DFT results

Formula; Space group; System; Functional; Mean outward NN displacement Δr around the defect [angstrom]; Maximum host-atom displacement Δr_max [angstrom]
InAl3As3Sb; P3m1; neutral Sb-on-As antisite (next to 4 Al), 32-atom supercell; hybrid DFT (HSE06); 0.120; 0.136
Hf6CuZn5; C2/m; neutral Zn-site vacancy (site 3 of 3), 24-atom supercell; DFT (r2SCAN); -0.082; 0.107
ScZr4In5; P4/mmm; neutral In-site vacancy (site 2 of 3), 40-atom supercell; DFT (r2SCAN); -0.040; 0.114
Mg2Pd3Si; R-3m; neutral Si vacancy, 24-atom cell; DFT (r2SCAN); 0.016; 0.057
SrLa2Rh9; R-3m; neutral Rh vacancy (site 3 of 3), 36-atom cell; DFT (r2SCAN); -0.039; 0.225
GaAlAs2; Pm; neutral As-site vacancy (site 6 of 6), 48-atom supercell; DFT (r2SCAN); -0.200; 0.591
TiMo3Se2Te6; P3m1; neutral Se-site vacancy (next to 3 Ti), 36-atom supercell; r2SCAN+rVV10; 0.855; 2.143
WTi3O8; C2/m; neutral Ti vacancy (site 2 of 2), 36-atom cell; DFT (r2SCAN); 0.144; 0.210
In2Ga6AsSb7; Cm; neutral Ga-site vacancy (site 4 of 6), 48-atom supercell; DFT (r2SCAN); -0.504; 2.163
TiCoNiZn; F-43m; neutral Zn-site vacancy, 32-atom supercell; DFT (PBEsol); -0.072; 0.080
Ti8C4NO3; R-3m; neutral N-on-C antisite (site 2 of 2), 32-atom supercell; DFT (r2SCAN); 0.009; 0.033
Ga8PAs7; Cmm2; neutral As-on-Ga antisite (site 4 of 4), 32-atom supercell; DFT (r2SCAN); 0.143; 0.171